Formula, Space group, System, Functional, Result
K1 Nb4 O12 Sr3, Im-3m, (411) facet, r²SCAN, surface energy 1.37 J m⁻²
Ca1 La1 N4, I41/amd, -, r²SCAN, bulk modulus B_0 111 GPa